DFT results

When CuCo$_5$ (Cmmm) is calculated with HISS, the net magnetic moment μ is 1.64 Bohr magnetons per atom.
When FePd$_4$Zn (P4/mmm) (+1.2% shear, axes [110] and [001]) is calculated with r2SCAN meta-GGA (remark: not the ground state), the net magnetic moment μ is 0.00 Bohr magnetons per atom.
When Fe$_2$Pd$_3$Pt$_2$Ni (Amm2) (uniaxially strained by -4.5% along [010], zero transverse strain) is calculated with DFT (PBEsol), the net magnetic moment μ is 0.94 Bohr magnetons per atom.
We ran DFT-LDA on AlNi$_6$Ga (P4/mmm) and found that its net magnetic moment μ is 0.14 Bohr magnetons per atom.
When Ti$_3$Cu$_2$In$_3$ (P$\bar{6}$2m) is calculated with DFT-LDA, the net magnetic moment μ is 0.00 Bohr magnetons per atom.
When CsVSe$_2$ (C2/c) (alternating spin-up and spin-down (110) planes) is calculated with r2SCAN meta-GGA, the net magnetic moment μ is 0.00 Bohr magnetons per atom.
We ran rVV10 on FeBr$_3$ (R$\bar{3}$) (at 2 GPa) and found that its net magnetic moment μ is 0.00 Bohr magnetons per atom.
We ran DFT-LDA on MnAu$_4$CuGa$_2$ (P4/mmm) (remark: not the ground state) and found that its net magnetic moment μ is 0.47 Bohr magnetons per atom.
We ran HSE06 hybrid DFT on Sr$_3$FeBi$_2$O$_9$ (P$\bar{3}$m1) and found that its net magnetic moment μ is 0.31 Bohr magnetons per atom.
When Ba$_4$TiSn$_2$RuO$_{12}$ (R$\bar{3}$m) is calculated with DFT (PBEsol), the net magnetic moment μ is 0.10 Bohr magnetons per atom.
When Sc4ZrFe5 (P4/mmm) (at 4 GPa) is calculated with HSE06 hybrid DFT (remark: doubtful), the net magnetic moment μ is 0.87 Bohr magnetons per atom.
When Ni$_9$GaGe$_2$ (I4/mmm) (I4/mmm ordering, 67% unlike pairs) is calculated with N12, the net magnetic moment μ is 0.03 Bohr magnetons per atom.
When MnRu$_2$PtNi$_4$ (P4/mmm) (at the lattice parameters of MnCo$_2$PtNi$_4$) is calculated with DFT-LDA, the net magnetic moment μ is 0.15 Bohr magnetons per atom.
When V$_2$CrGaO$_6$ (R3) is calculated with DFT (PBEsol), the net magnetic moment μ is 0.10 Bohr magnetons per atom.
We ran HSE06 hybrid DFT on a sheet of CrS2 (remark: not the ground state) and found that its net magnetic moment μ is 0.75 Bohr magnetons per atom.
We ran PBEsol+U+SOC on Li$_3$UO$_4$ (Pmmm) and found that its net magnetic moment μ is 0.08 Bohr magnetons per atom.